DFT results

CsCl-type MgRh [Pm3̄m, #221], J ⟂ [100] within the (001) surface plane, single crystal, Fuchs-Sondheimer-type diffuse surfaces with p = 0 | r²SCAN + a Boltzmann size-effect model (remark: not checked against measurements; its bulk resistivity comes from a calculation that missed its lab check) | square-wire resistivity at 295 K (5 nm wide): 16.8 μΩ cm | square-wire resistivity at 295 K (10 nm wide): 10.6 μΩ cm | square-wire resistivity at 295 K (20 nm wide): 7.38 μΩ cm
uncovered (0001) face of cobalt, surface Co atom (bonded to H and 9 Co; level with the adsorbate-free surface's top heavy atom; one of 3 alike) beside the adsorbed product of the step aniline → NHPh* + H* (aniline dissociates at a bond to H), adsorbed at an areal density of 1.19/nm² | PBEsol ΔSCF on r²SCAN+rVV10 geometries (remark: its lab check passed, but had no case like this; its calibration, in a metal, may not carry over; the product may have lower forms; about the mean of a spin-split line) | core-level Co 2p3/2 binding energy (from the Fermi level, calibrated to one measured line): 778.21 eV
the aqueous cleavage of the Si-Si bond of Si(SiH3)(SnH3)(OH)-SiH3 (a cluster model of SiGeSn) by F⁻, 3 further explicit waters, etchant at 1 mol/L, associative path | LC-ωPBE-D3(BJ)/SMD//B3LYP-D4 (remark: this method missed its lab check) | Gibbs energy of the product complex relative to the separated reactants (25 °C): -33.1 kJ/mol
gas-phase dissociation Ga(OEt) → Ga + OEt | PBE0-D3(BJ)//ωB97X-D3(BJ) (remark: not checked against measurements; a structure keeps a stray imaginary mode) | bond dissociation energy at 0 K: 3.87 eV
gaseous TaH5⁺, doublet, rearranged, cation of: tantalum pentahydride | ωB97X-D3(BJ) | zero-point energy: 0.960 eV | lowest harmonic wavenumber: 407 cm-1 | highest harmonic wavenumber: 3528 cm-1
single O atom adsorbed on the S side of free-standing 2H Janus MoSSe monolayer | r²SCAN+rVV10 | most stable charge with Fermi level in mid gap: 0.00 e
Br/NiAl(110) with 17.3 Br atoms nm⁻² adsorbed on the originally clean surface, lateral cell area of 0.92 nm² | r²SCAN+rVV10 (remark: a rebuilt layer, which a real surface needn't reach) | mean Bader charge before the modification (surface Ni bonded to 1 Br of the added atoms): -1.81 e | mean Bader charge after the modification (surface Ni bonded to 1 Br of the added atoms): -0.82 e | mean length of the intact back bonds to Al before the modification (surface Ni bonded to 1 Br of the added atoms): 2.431 Å | mean length of the intact back bonds to Al after the modification (surface Ni bonded to 1 Br of the added atoms): 2.459 Å
the reaction TiF4(g) + 8 SiHCl3(g) → TiSi2(s) + 4 SiCl4(g) + 2 SiF2(g) + 8 HCl(g) | ωB97M(2) with measured sublimation enthalpies and rev-vdW-DF2's formation energy of the solid (remark: the same calculation in ωB97M-V missed its lab check) | reaction enthalpy at 298 K: 7.40 eV
the reaction Ru(C2H5)(CO)2* → Ru(CO)2* + C2H5* on Ru(0001) | rev-vdW-DF2 (remark: this method puts whole depositions too far uphill) | reaction energy (each species adsorbed separately): -0.02 eV
gas-phase reaction Fe(CO)4(py) → Fe(CO)4 + pyridine, py: pyridine | a collision-limit estimate on ωB97M(2)//PBE0-D3(BJ) (remark: not checked against measurements; far from the other functionals; a ground state's spin is unsure) | log10 of an upper bound on the high-pressure rate constant in s⁻¹ (200 °C): -2.3 | log10 of an upper bound on the high-pressure rate constant in s⁻¹ (300 °C): 1.6 | log10 of an upper bound on the high-pressure rate constant in s⁻¹ (400 °C): 4.3
CCCHCHCC* → CCCHCCC* + H* on Mo(321) | harmonic transition-state theory on RPBE//rev-vdW-DF2 | log10 of the forward rate constant in s⁻¹ (200 °C): 1.3 | log10 of the forward rate constant in s⁻¹ (300 °C): 3.4 | log10 of the forward rate constant in s⁻¹ (400 °C): 4.8 | log10 of the backward rate constant in s⁻¹ (300 °C, per site at unit coverages): 4.3
Ce-doped rutile TiO₂ (2 Ce replacing Ti in 8 formula units), disorder modeled by one unstressed quasirandom cell, P1 space group, ideal rutile frame with b ≥ a | DFT-LDA (remark: not checked against measurements; the rutile cell is partly reconstructed; undoped rutile TiO2 comes out much too soft; includes local shifts around the defects) | mean polar displacement of Ti along a: 0.054 Å | mean polar displacement of Ti along b: 0.052 Å | mean polar displacement of Ti along c: 0.021 Å